Calculated properties

r2SCAN run on Li3PdAl (space group #160) finished: net magnetic moment μ = 0.00 μB/atom
r2SCAN run on RbAsO2 (space group Pbcm) finished: calculated density = 4.02 g cm⁻³, energy relative to competing phases = -35 meV per atom, cohesive energy = 3.97 eV per atom